When the reaction Ru(C6H6)(chd)* → Ru(cyclo[CCHCHCHCHCH])(chd)* + H* on Ru(10-11) (chd: 1,3-cyclohexadiene) is calculated with rev-vdW-DF2 (remark: this method puts whole depositions too far uphill), the reaction energy (each species adsorbed separately) is -3.16 eV.